First-principles data

PET-OMat-S (machine-learned potential) gives CdMgSSe (P3m1) an energy of formation of -0.97 eV per atom.